Calculated properties

| formula | space group | functional | result | expt. |
|---|---|---|---|---|
| triclinic Mn6O7F5 | P1, no. 1 | r²SCAN+U | magnetic ordering temperature in the mean-field approximation 177 K | - |
| Cs6VP4 | P63mc | r2SCAN | magnetic ordering temperature in the mean-field approximation 128 K; Weiss constant θ 27 K | - |
| hexagonal Sr4Mn3Ge3O15 | P63/m, no. 176 | r2SCAN | magnetic ordering temperature in the mean-field approximation 261 K; Weiss constant θ 261 K; width of the magnon spectrum 72 meV; spin wave stiffness D 117 meV Å²; exchange stiffness constant 1.5 pJ/m | - |
| cubic Co5MnSe8 | F-43m, no. 216 | r2SCAN | magnetic ordering temperature in the mean-field approximation 324 K; Weiss constant θ -131 K; spin wave stiffness D 1030 meV Å²; exchange stiffness constant 3.2 pJ/m | - |
| CaFe2O4 | Cmcm | r2SCAN | magnetic ordering temperature in the mean-field approximation 539 K; Weiss constant θ -506 K; width of the magnon spectrum 62 meV; largest spin-wave velocity 21 km/s; slowest magnon speed 5.4 km/s | CaFe2O4 (Pnma): Curie-Weiss temperature = -580 K |
| hexagonal Zr6MnGe2 | P-62m, no. 189 | r2SCAN | magnetic ordering temperature in the mean-field approximation 451 K; Weiss constant θ 451 K; width of the magnon spectrum 168 meV; spin wave stiffness D 572 meV Å²; exchange stiffness constant 2.9 pJ/m | - |